r2SCAN predicts that 4H-SiC (P63mc) with Mn on 1.56% of the Si sites (7.6×10²⁰ cm⁻³) (periodic array of neutral dopants, site beside 4 C (quasi-cubic), at the undoped r2SCAN lattice, site symmetry 3m, no spin-orbit coupling) (remark: not checked against measurements; another form is close in energy, and other methods may prefer it) has an average energy of the lowest minority-spin Mn d-like level in the conduction band referenced to the VBM of 2.71 eV, a bottom of the lowest minority-spin Mn d level in the conduction band, above the valence band edge of 2.55 eV, a top of the lowest Mn d level for minority spin inside the conduction band, VBM-referenced of 2.88 eV, a filling of the lowest minority-spin Mn d level in the conduction band of 0.0 % and a Mn character of the lowest minority spin Mn d-derived conduction-band level of 73 %.